Calculated properties

With PET-OMat-S (machine-learned potential), we obtain for C$_{4}$SiTi$_{2}$V [P3m1] (remark: without LO-TO splitting) an ω$_{max}$(Γ) of 764 cm⁻¹.

With MACE-MPA-0 (machine-learned potential), we obtain for Au$_{2}$CaSe$_{4}$Si [I222] (remark: without LO-TO splitting) an ω$_{max}$(Γ) of 377 cm⁻¹.

Calculations on Cu$_{5}$W [P$\bar{6}$2m] with PET-OMat-S (machine-learned potential) (remark: without LO-TO splitting) yield an ω$_{max}$(Γ) of 229 cm⁻¹.

With rigid-ion Morse (force field), we obtain for TiSiO$_{4}$ (titanium orthosilicate) [Pmmm] (remark: without LO-TO splitting) an ω$_{max}$(Γ) of 970 cm⁻¹.

Calculations on CdO$_{6}$SnZn$_{3}$ [R3m] with SevenNet-0 (machine-learned potential) (remark: without LO-TO splitting) yield an ω$_{max}$(Γ) of 564 cm⁻¹.

Calculations on NiTi$_{7}$ [I4/mmm] with MACE-MPA-0 (machine-learned potential) (remark: without LO-TO splitting) yield an ω$_{max}$(Γ) of 229 cm⁻¹.

Calculations on CsIO$_{3}$ (caesium iodate) [R3m] (-2.4% biaxial strain in (0001), no Poisson relaxation) with DFT-PBEsol (remark: without LO-TO splitting) yield an ω$_{max}$(Γ) of 694 cm⁻¹.

Calculations on FeInNbRu [F$\bar{4}$3m] with hybrid DFT (HSE06) (remark: without LO-TO splitting) yield an ω$_{max}$(Γ) of 252 cm⁻¹.

Calculations on C$_{6}$H$_{21}$GaN$_{3}$P [Cc] with rVV10 (remark: without LO-TO splitting) yield an ω$_{max}$(Γ) of 3057 cm⁻¹.

With PET-OMat-S (machine-learned potential), we obtain for AlC$_{2}$SiTi$_{4}$ [P$\bar{6}$m2] (remark: without LO-TO splitting) an ω$_{max}$(Γ) of 636 cm⁻¹.

With PET-OMat-S (machine-learned potential), we obtain for Au$_{2}$Co$_{2}$In$_{3}$Sn [Pmm2] (remark: without LO-TO splitting) an ω$_{max}$(Γ) of 226 cm⁻¹.

Calculations on Al$_{2}$Cs$_{2}$SSe$_{3}$ [Pm] with MACE-MPA-0 (machine-learned potential) (remark: without LO-TO splitting) yield an ω$_{max}$(Γ) of 443 cm⁻¹.

Calculations on SSe$_{5}$Sn$_{7}$Te [R3m] with PET-OMAD-S (machine-learned potential) (remark: without LO-TO splitting) yield an ω$_{max}$(Γ) of 191 cm⁻¹.

Calculations on CuInO$_{6}$Sn$_{2}$ [R3] with MACE-MPA-0 (machine-learned potential) (remark: without LO-TO splitting) yield an ω$_{max}$(Γ) of 565 cm⁻¹.

With hybrid DFT (HSE06), we obtain for a sheet of FIPb (remark: without LO-TO splitting) an ω$_{max}$(Γ) of 332 cm⁻¹.

Calculations on Br$_{3}$CdNa [R$\bar{3}$] with DFT (r2SCAN) (remark: without LO-TO splitting) yield an ω$_{max}$(Γ) of 164 cm⁻¹.

With DFT-PBEsol, we obtain for NbMn4Mo5 [P4/mmm] (remark: without LO-TO splitting) an ω$_{max}$(Γ) of 253 cm⁻¹.

With PBEsol+U, we obtain for ReW3O12 [Im-3m] (remark: without LO-TO splitting) an ω$_{max}$(Γ) of 1005 cm⁻¹.

With EAM (force field), we obtain for NiMo [Pm-3m] (remark: without LO-TO splitting) an ω$_{max}$(Γ) of 232 cm⁻¹.

With PET-MAD-S 1.6 (machine-learned potential), we obtain for In3Ga2PSb4 [Imm2] (remark: without LO-TO splitting) an ω$_{max}$(Γ) of 291 cm⁻¹.

Calculations on Zn7STe6 [R-3m] with PET-OMAD-S (machine-learned potential) (remark: without LO-TO splitting) yield an ω$_{max}$(Γ) of 188 cm⁻¹.

Calculations on Al$_{5}$CoTi$_{2}$ [C2/m] with HISS (remark: without LO-TO splitting) yield an ω$_{max}$(Γ) of 432 cm⁻¹.

With MACE-MPA-0 (machine-learned potential), we obtain for ScTlTe2O8 [P-3m1] (remark: without LO-TO splitting) an ω$_{max}$(Γ) of 844 cm⁻¹.

With DFT (LDA), we obtain for CrNaSe$_{2}$ [P$\bar{3}$m1] (remark: without LO-TO splitting) an ω$_{max}$(Γ) of 271 cm⁻¹.